First-principles data

When C13H10N4O in P-1 is calculated with r²SCAN+rVV10, the closest C–H contact distance is 1.08 angstrom, the closest C–N contact distance is 1.16 angstrom, the closest C–O contact distance is 1.22 angstrom and the dNN(C–C) is 1.38 angstrom.

We ran r²SCAN+rVV10 on YInSe3 in P3m1 and found that its closest In–Se contact distance is 2.54 angstrom and its closest Y–Se contact distance is 2.78 angstrom.

When ordered Hf0.5Zr2.5In2 in P4/mmm is calculated with r2SCAN, the closest Zr–In contact distance is 3.14 angstrom, the dNN(Hf–Hf) is 3.15 angstrom and the dNN(Zr–Zr) is 3.15 angstrom.

When LaMnCuC in P4/nmm is calculated with r2SCAN, the closest Mn–C contact distance is 2.10 angstrom, the dNN(Cu–Cu) is 2.44 angstrom and the closest La–C contact distance is 2.83 angstrom.

We ran r2SCAN on Mg2Ni in Fddd and found that its dNN(Ni–Ni) is 2.60 angstrom and its closest Mg–Ni contact distance is 2.63 angstrom.

When Li3PuSb2 in P-3m1 is calculated with r2SCAN, the closest Li–Sb contact distance is 2.75 angstrom, the dNN(Li–Li) is 2.86 angstrom and the closest Pu–Sb contact distance is 3.23 angstrom.

When Mn2AuN in P6_3/mmc is calculated with r2SCAN, the closest Mn–N contact distance is 2.07 angstrom and the closest Mn–Au contact distance is 2.80 angstrom.

We ran r2SCAN on Zn2Sn in Cmcm and found that its dNN(Zn–Zn) is 2.67 angstrom and its closest Zn–Sn contact distance is 2.79 angstrom.

We ran r²SCAN+rVV10 on RbTl2GeS3 in C2/m and found that its closest Ge–S contact distance is 2.21 angstrom, its closest Tl–S contact distance is 3.12 angstrom and its closest Rb–S contact distance is 3.21 angstrom.

When Zr4Ni3Cu in Pmm2 is calculated with r2SCAN, the closest Ni–Cu contact distance is 2.58 angstrom, the dNN(Ni–Ni) is 2.62 angstrom, the closest Zr–Ni contact distance is 2.67 angstrom and the closest Zr–Cu contact distance is 2.70 angstrom.

We ran r2SCAN on Tl2BiU3O12 in R-3m and found that its closest U–O contact distance is 2.00 angstrom, its closest Bi–O contact distance is 2.23 angstrom and its closest Tl–O contact distance is 2.98 angstrom.

We ran r2SCAN on Fe2NiPt in P4/mmm and found that its dNN(Fe–Fe) is 2.61 angstrom and its closest Ni–Pt contact distance is 2.61 angstrom.

We ran r²SCAN+rVV10 on C24H32Br2N4O6 in P-1 and found that its closest C–Br contact distance is 1.89 angstrom.

When CrCo14Ni in P4/mmm is calculated with r2SCAN, the dNN(Co–Co) is 2.47 angstrom, the closest Co–Ni contact distance is 2.49 angstrom and the closest Cr–Co contact distance is 2.49 angstrom.

We ran r2SCAN on Au7Zn5 in C2/m and found that its closest Au–Zn contact distance is 2.62 angstrom.

When Ta8Nb5 in P-1 is calculated with r2SCAN, the dNN(Nb–Nb) is 2.79 angstrom and the closest Ta–Nb contact distance is 2.82 angstrom.